Computed values

crystal & space group & method & ρ [g cm⁻³] & ΔE vs. competing phases [meV per atom] & atomisation energy per atom [eV per atom] \\
\hline
GaSiSe3 & #148 & r2SCAN+rVV10 & 4.85 & 55 & 3.71 \\